hexagonal K3Ta3O12B2 (space group P-62m)
functional: r²SCAN
strongest IR peak position: 1241 cm^-1
integrated IR intensity (strongest peak): 6401 km/mol
total IR intensity: 33864 km/mol
highest polar LO phonon frequency: 1417 cm^-1